Calculated properties

Task: estimate the PET-MAD-S 1.6 (machine-learned potential) result for Na₆PBi (P6̄m2) (remark: without LO-TO splitting).
Answer: maximum zone-center phonon frequency (no LO-TO splitting) 216 cm⁻¹

Q: What does PBE give for an ultrathin sheet of TaS₂ (+4% biaxial strain in its plane) (remark: without LO-TO splitting)?
A: The maximum zone-center phonon frequency (no LO-TO splitting) is 375 cm⁻¹.

Q: What does PET-OMat-S (machine-learned potential) give for AgAuNi₂In₈ (P422) (remark: without LO-TO splitting)?
A: The maximum zone-center phonon frequency (no LO-TO splitting) is 185 cm⁻¹.

Task: estimate the PET-MAD-S 1.6 (machine-learned potential) result for Sn₃Sb₅ (P4mm) (remark: without LO-TO splitting).
Answer: maximum zone-center phonon frequency (no LO-TO splitting) 155 cm⁻¹

Task: estimate the SevenNet-0 (machine-learned potential) result for Sc₈P₃I₃ (C2/m) (remark: without LO-TO splitting).
Answer: maximum zone-center phonon frequency (no LO-TO splitting) 310 cm⁻¹

Q: What does PBE give for Mg₂Zn₄SSe₅ (P3m1) (remark: without LO-TO splitting)?
A: The maximum zone-center phonon frequency (no LO-TO splitting) is 323 cm⁻¹.

Q: What does PET-MAD-S 1.6 (machine-learned potential) give for KLi₂BN₂ (I4/mmm) (remark: without LO-TO splitting)?
A: The maximum zone-center phonon frequency (no LO-TO splitting) is 1708 cm⁻¹.

Q: What does r2SCAN give for AlBSb₂ (R3m) (remark: without LO-TO splitting)?
A: The maximum zone-center phonon frequency (no LO-TO splitting) is 554 cm⁻¹.